rev-vdW-DF2 gives adsorbed Bi atom (Bi_ad) on free-standing monolayer 1T-ZrSe2 (remark: a carrier spreads over the cell; its spin or shape changed in this method; not checked against measurements) a formation energy when neutral (from solid Bi) of 1.45 eV. HSE06 predicts that Co substituting for Pt in free-standing monolayer 1T-PtSe2 (remark: a hybrid suits the metal reservoir poorly; a lower bound, as the guest's own compounds aren't counted; not checked against measurements) has a formation energy when neutral (Pt-rich, with Co from hcp Co) of 1.07 eV and a formation energy when neutral (Se-rich, with Co from hcp Co) of -0.48 eV. rev-vdW-DF2 predicts that the in-layer H interstitial in free-standing InSe monolayer (remark: not checked against measurements) has a formation energy when neutral (from H2 gas) of 1.51 eV. r2SCAN+rVV10 predicts that a vanadium substituent on the Mo sublattice of unsupported monolayer 2H-MoTe2 (remark: a lower bound, as the guest's own compounds aren't counted; not checked against measurements) has a formation energy when neutral (Mo-rich, with V from bcc V) of 0.06 eV and a formation energy when neutral (Te-rich, with V from bcc V) of -0.60 eV. rev-vdW-DF2 predicts that free-standing 2H-WS2 monolayer with an adsorbed O atom (remark: not checked against measurements) has a formation energy when neutral (from O2 gas) of -0.42 eV. r2SCAN+rVV10 predicts that free-standing 2H-MoS2 monolayer with an adsorbed K atom (remark: depends on the cell's size; not checked against measurements) has a formation energy when neutral (from bcc K) of -1.15 eV. r2SCAN+rVV10 predicts that a vacancy of Sb in free-standing monolayer antimonene (buckled honeycomb) (remark: depends on the cell's size; not checked against measurements) has a formation energy when neutral (from solid Sb) of 1.59 eV and a formation energy when neutral (with Sb from the monolayer itself) of 1.78 eV. HSE06 gives palladium atom replacing molybdenum in a free-standing 2H-MoSe2 monolayer (remark: a hybrid suits the metal reservoir poorly; not checked against measurements) a formation energy when neutral (from fcc Pd and bcc Mo) of 4.07 eV. r2SCAN+rVV10 predicts that V_S in free-standing monolayer SnS (puckered) (remark: not checked against measurements) has a formation energy when neutral (from α-S) of 2.28 eV, a formation energy when neutral (Sn-rich) of 1.51 eV and a formation energy when neutral (S-rich) of 2.28 eV. HSE06 gives Sn substituting for S in free-standing monolayer 1T-HfS2 (remark: depends on the cell's size; a lower bound, as the guest's own compounds aren't counted; not checked against measurements) a formation energy when neutral (Hf-rich, with Sn from α-Sn) of 1.92 eV and a formation energy when neutral (S-rich, with Sn from α-Sn) of 4.57 eV. rev-vdW-DF2 gives gold atom replacing tungsten in a free-standing 2H-WSe2 monolayer (remark: not checked against measurements) a formation energy when neutral (from fcc Au and bcc W) of 5.34 eV. HSE06 predicts that F_Se in a penta-PdSe2 single layer without substrate (remark: a hybrid suits the metal reservoir poorly; a lower bound, as the guest's own compounds aren't counted; not checked against measurements) has a formation energy when neutral (Se-rich, with F from F2 gas) of -0.46 eV and a formation energy when neutral (Pd-rich, with F from F2 gas) of -1.11 eV. rev-vdW-DF2 gives N-site Sn substitutional in a freestanding hexagonal BN sheet (remark: depends on the cell's size; a lower bound, as the guest's own compounds aren't counted; not checked against measurements) a formation energy when neutral (B-rich, with Sn from α-Sn) of 5.65 eV and a formation energy when neutral (N-rich, with Sn from α-Sn) of 8.20 eV. rev-vdW-DF2 predicts that an adatom of O on free-standing monolayer 2H-WTe2 (remark: the same atoms are lower as another defect; not checked against measurements) has a formation energy when neutral (from O2 gas) of 0.00 eV. HSE06 predicts that Br substituting for Se in free-standing monolayer GaSe (remark: not checked against measurements) has a formation energy when neutral (from solid Br and solid Se) of 1.47 eV. HSE06 gives adsorbed Li atom (Li_ad) on free-standing monolayer 1T-SnS2 (remark: depends on the cell's size; not checked against measurements) a formation energy when neutral (from bcc Li) of -1.01 eV.